Calculated properties

Formula	Space group	System	Method	Remark	Surface energy γ [J/m²]
C1 N3 Ti2 Zr2(11-20) slab	R3m	4.7 Å slab	DFT-r2SCAN	doubtful: it includes the strain energy of another functional's geometry	3.1